Simulation summary

We ran r2SCAN on a learned potential's paths on lanthanum diffusing interstitially in AuIr2La5 (No. 140) (path: the easiest) and found that its diffusion energy barrier is 0.24 eV.
We ran CCSD(T) embedded in RPA+ on vacancy-mediated indium diffusion on the magnesium sublattice in MgO (rock-salt, charge state -1) (remark: this method missed its lab check) and found that its migration barrier in all three dimensions is 2.38 eV.
When sodium diffusing interstitially in Si2N2O (No. 36) (orthorhombic, charge state +1) is calculated with r2SCAN meta-GGA, the migration barrier along [0 0 1] is 0.52 eV.
When silicon diffusing interstitially in GaP (zinc-blende, charge state +2) is calculated with RPA+ on r2SCAN's orbitals, the migration barrier in all three dimensions is 0.87 eV.
We ran r2SCAN meta-GGA on fluorine diffusing interstitially in TiO2 (No. 141) (anatase, charge state -1) and found that its energy barrier for three-dimensional migration is 0.16 eV.
We ran r2SCAN meta-GGA on O migration by the interstitial mechanism in AlN (wurtzite, charge -2) (remark: this method missed its lab check) and found that its activation energy for migration in the (0 0 1) plane is 1.18 eV.
We ran r2SCAN+rVV10 on a learned potential's paths on vacancy-mediated potassium self-diffusion in AuK2Sb (No. 63) (ion charge: 1, path: the easiest) and found that its diffusion energy barrier is 0.23 eV.
When arsenic diffusing interstitially in SiO2 (No. 154) (α-quartz, charge state +1, unpaired electrons: 2) is calculated with r2SCAN meta-GGA (remark: The lowest form's or the saddle's largest moves, in the smaller cell and then in HSE06, add up to over 0.8 Å, so HSE06's value is less sure), the migration barrier along [0 0 1] is 0.21 eV and the upper-bound migration barrier for 3D percolation is 1.33 eV.
When vacancy-mediated gallium diffusion on the germanium sublattice in GeO2 (No. 136) (rutile, charge state -5) is calculated with HSE06 hybrid DFT (remark: The guest and the vacancy have formal charges of one sign, so they may repel, and be kept together only by the definition), the migration barrier along [1 -1 0] is 2.68 eV and the energy of the highest saddle point for an impurity jump is 1.79 eV.
We ran r2SCAN meta-GGA on C migration by the vacancy mechanism in BeO (P63mc) (wurtzite, on O's site, paired with a vacancy of O, charge 0) and found that its (0 0 1) in-plane migration barrier is 3.03 eV, its energy of the highest saddle point for an impurity jump is 1.43 eV and its upper-bound migration barrier for 3D percolation is 3.86 eV.
When antimony diffusing interstitially in GaN (No. 186) (wurtzite, charge state -1) is calculated with r2SCAN meta-GGA (remark: In r2SCAN a form with the displaced host atom further from the guest, or the host further rearranged, lies up to 0.3 eV below the lowest compact form), the (0 0 1) in-plane migration barrier is 2.16 eV and the upper-bound migration barrier for 3D percolation is 2.29 eV.
When vacancy-mediated chlorine diffusion on the tellurium sublattice in ZnTe (zinc-blende, charge state +1) is calculated with r2SCAN meta-GGA (remark: this method missed its lab check), the migration barrier in all three dimensions is 1.96 eV.
When vacancy-mediated vanadium diffusion on the titanium sublattice in TiN (No. 225) (rock-salt) is calculated with r2SCAN meta-GGA, the energy barrier for three-dimensional migration is 3.66 eV and the energy of the highest saddle point for an impurity jump is 3.41 eV.
We ran HSE06 hybrid DFT on ruthenium diffusing interstitially in HfO2 (polar orthorhombic, charge state +1, unpaired electrons: 1) (remark: this method missed its lab check) and found that its migration barrier along [0 0 1] is 2.54 eV.
When vacancy-mediated oxygen self-diffusion in SmPm3O6 (No. 148) (ion charge: -2, path: the easiest) is calculated with HSE06 on a learned potential's paths, the diffusion energy barrier is 0.97 eV.
When vacancy-mediated potassium self-diffusion in KCl (rock-salt, charge state -1) is calculated with RPA+ on r2SCAN's orbitals, the migration barrier for a nearest-neighbor hop of 4.45 Å is 0.71 eV.
We ran CCSD(T) embedded in RPA+ on vacancy-mediated carbon diffusion on the oxygen sublattice in In2O3 (bixbyite, charge state 0) (remark: r2SCAN's barrier changed by -0.36 eV from the smaller supercell to the larger, so it may not be converged in the cell's size; this method missed its lab check) and found that its activation energy for migration at least along [1 1 1] is 2.03 eV.
We ran r2SCAN on a learned potential's paths on lanthanum diffusing interstitially in G-La2Si2O7 (ion charge: 3, path: the easiest) and found that its diffusion energy barrier is 2.00 eV.
We ran RPA+ on HSE06's orbitals on vacancy-mediated oxygen self-diffusion in TiSrO3 (tetragonal, charge state +2) (remark: not checked against measurements) and found that its migration barrier for a nearest-neighbor hop of 2.77 Å is 0.57 eV.
When hafnium diffusing interstitially in BN (No. 194) (hexagonal, charge state +2, unpaired electrons: 2) is calculated with r2SCAN meta-GGA, the (0 0 1) in-plane migration barrier is 0.89 eV.
We ran RPA+ on r2SCAN's orbitals on Ge migration by the interstitial mechanism in C (diamond-cubic, charge +2) and found that its migration barrier in all three dimensions is 4.95 eV.
We ran r2SCAN meta-GGA on copper diffusing interstitially in La2O3 (No. 164) (hexagonal, charge state +1) and found that its (0 0 1) in-plane migration barrier is 0.29 eV and its upper-bound migration barrier for 3D percolation is 0.92 eV.
When nitrogen diffusing interstitially in Al5Y3O12 (garnet, charge state -1) is calculated with RPA+ on HSE06's orbitals (remark: this method missed its lab check), the migration barrier along [1 1 -1] is 0.98 eV.
We ran r2SCAN on a learned potential's paths on gold diffusing interstitially in Au3SrGe (No. 129) (path: the easiest) and found that its diffusion energy barrier is 0.08 eV.